Calculated properties

crystal; case; functional; E_vac − EF [eV]
titanium(III) oxide; (11-20) slab, ~8 Å thick, outermost O replaced by Se; HSE; 4.7